First-principles data

Q: What does HSE06 give for the hafnium-nitrogen pair (Hf(Zr)–N(O)) in monoclinic zirconia (charge 0, spin 1/2, on the O site with 3 Zr at a mean 2.09 Å, about C1 symmetry, nucleus: O with 3 Zr at 2.04 to 2.17 Å, 2.79 Å from the atom with the most spin) (remark: this charge is never the stable one)?
A: The isotropic ¹⁷O hyperfine coupling a is -11.4 MHz, the axial ¹⁷O hyperfine coupling b (A∥ = a + 2b) is -5.62 MHz, the net spin on the atom (in its Voronoi cell) is 0.033 electrons, the net s spin on the atom (in its PAW sphere) is 0.002 electrons and the net p spin on the atom (in its PAW sphere) is 0.028 electrons.

Q: What does DD-PBE0 on HSE06 geometries give for the magnesium-silicon pair (Mg(Hf)–Si(Hf)) in m-hafnium oxide (charge -1, spin 1/2, about C1 symmetry, nucleus: O with 1 Si at 1.72 Å and 1 Hf at 2.20 Å, with the most spin) (remark: this charge is never the stable one)?
A: The isotropic ¹⁷O hyperfine coupling a is -65.3 MHz, the axial ¹⁷O hyperfine coupling b (A∥ = a + 2b) is -86.8 MHz, the quadrupole coupling eQVzz/h of ¹⁷O is 8.19 MHz and the net spin on the atom (in its Voronoi cell) is 0.529 electrons.

Q: What does r²SCAN on HSE06 geometries give for a lead-on-aluminum substitution in corundum (alumina) (charge 0, spin 1/2, about C3 symmetry, nucleus: O with 4 Al at 1.81 to 2.01 Å, 4.21 Å from the atom with the most spin, mean of 3 alike) (remark: in a test radical the isotropic part was over 25% off the all-electron value)?
A: The isotropic ¹⁷O hyperfine coupling a is -6.98 MHz and the axial ¹⁷O hyperfine coupling b (A∥ = a + 2b) is -1.63 MHz.